DFT results

Calculations on Co8Mo3Nb (#115) with r2SCAN (remark: doubtful: it includes the strain energy of another functional's geometry) yield a formation energy referenced to the Fd-3m phases of NbCo2 and MoCo2 of -25.73 meV per atom.